Computed values

Task: estimate the harmonic transition-state theory on RPBE//rev-vdW-DF2 result for the reaction Mo(N(CH3)2)4* → Mo(N(CH3)2)3* + N(CH3)2* on Mo(110) precovered with 4.6 NH per nm² (1.75 nm² cell) (remark: may be too fast, as any rise to the separated fragments isn't counted; the reactant is unbound in this method, so this means little).
Answer: log10(kf/s⁻¹) at 200 °C 9.4, log10(kf/s⁻¹) at 300 °C 9.9 and log10(kf/s⁻¹) at 400 °C 10.3

Q: What does harmonic transition-state theory on RPBE//rev-vdW-DF2 give for the reaction Ru(CH3C(CH)C(CH2)CH3)(CO)3* → Ru(CO)3* + CH3C(CH)C(CH2)CH3* on Ru(0001)?
A: The log10(kf/s⁻¹) at 200 °C is 13.0, the log10(kf/s⁻¹) at 300 °C is 13.1, the log10(kf/s⁻¹) at 400 °C is 13.1 and the log10 of the backward rate constant in site⁻¹ s⁻¹ at 300 °C and unit coverages is 9.1.

Q: What does harmonic transition-state theory on RPBE//rev-vdW-DF2 give for Rh(acac)3(ad) → Rh(CH3C(O)CHC(CH2)O)(acac)2(ad) + H(ad) at the rhodium (211) surface (acac: acetylacetonate)?
A: The log10(kf/s⁻¹) at 200 °C is -0.4, the log10(kf/s⁻¹) at 300 °C is 1.7, the log10(kf/s⁻¹) at 400 °C is 3.2, the log10 of the backward rate constant in site⁻¹ s⁻¹ at 300 °C and unit coverages is -0.1 and the log10 of the reactive uptake coefficient per gas-surface collision at T = 300 °C is -19.5.

Q: What does harmonic transition-state theory on optB88-vdW//rev-vdW-DF2 give for the elementary step SiN(C(CH3)(NCH3))(CH3)* → Si* + Me-amd* over Ir(111) (Me-amd: N,N'-dimethylacetamidinate) (remark: the same calculation in rev-vdW-DF2 missed its lab check on barriers)?
A: The log10(kf/s⁻¹) at 200 °C is 11.5, the log10(kf/s⁻¹) at 300 °C is 11.7, the log10(kf/s⁻¹) at 400 °C is 11.8 and the log10 of the backward rate constant in site⁻¹ s⁻¹ at 300 °C and unit coverages is 8.5.